Simulation summary

When GaCr2B in P63/mmc is calculated with r²SCAN, the formation energy is 0.01 eV/atom.